Computed values

[r2SCAN+rVV10] amorphous As2Se3, reaction As-Se + HCl → As-Cl + H-Se of one molecule with one As-Se bond, at one 2.4 Å bond picked as typical, with the attacked As bonded to 3 Se, and the leaving Se to 1 Se and 1 As at an angle of 97° to the bond, before the molecule comes (remark: a learned potential made the glass): Bader charge of the attacked As = 0.50 e, Bader charge of the leaving Se = -0.19 e